HSE06 predicts that SrAuAs [P-6m2] has a heat of formation of -1.0 eV/atom. r2SCAN gives tetragonal Ti$_{3}$MoRu$_{2}$ [P4/mmm] an average volume per atom of 15 A^3/atom. PET-OMat-S (machine-learned potential) predicts that tetragonal TiNi$_{2}$Al [P4/mmm] has an average volume per atom of 13 A^3/atom. HSE06 predicts that Sb3AlP3As [Amm2] (remark: doubtful: it includes the strain energy of another functional's geometry) has a heat of formation of 0.1 eV/atom. r2SCAN predicts that rhombohedral SrCu$_{4}$P$_{2}$ [R$\bar{3}$m] has a lowest zone-centre optic mode frequency (negative when imaginary) of 67.96 cm⁻¹. rVV10 gives L12 Ni3Pd [Pm-3m] an average volume per atom of 12 A^3/atom. TASK predicts that trigonal SrBiPO$_{6}$ [P312] has a hole conductivity effective mass (directional harmonic mean) of 4.688 m_0. r2SCAN gives Ru2AlSi [Fm-3m] (+1% uniaxial strain along [110], other dimensions held) a lowest zone-centre optic mode frequency (negative when imaginary) of 196.8 cm⁻¹.